Simulation summary

SCAN run on rock-salt magnesium selenide finished: calculated E_gap = 2.42 eV [measured: MgSe (zinc blende, F-43m): band gap 4.05 eV (300 K)]
PBE+U run on Eu2NiGa12 (No. 125) finished: volume per atom = 19.8 Å^3/atom
vdW-DF-C09 run on WReS2Se2 (No. 156) finished: formation energy = -0.53 eV atom⁻¹
DFT-PBEsol run on WHfO4 (No. 65) finished: volume per atom = 11.8 Å^3/atom